Computed values

a regular Ge-Ge bond with added F near the interface of GeO2 on Ge(001), 1.1 Å into the Ge from interface 1 by DFT (r2SCAN) (remark: one site in one model; a metastable level in HSE06; the same calculation in HSE06 missed its lab check) → E_t − E_v (+1/0), Ge 0.26 eV
interstitial O atom near the interface of a HfO2 layer on Ge(001), 1.1 Å into the Ge from interface 1, the upper (001) face of Ge against HfO2, bonded to 2 Ge at charge +2, bonded to 1 Ge + 1 Hf at charge -2 by HISS (remark: one site in one model; includes a wider rearrangement of the stack; not converged with the cell's size; the same calculation in HSE06 missed its lab check) → E_t − E_v (+2/0), Ge 0.61 eV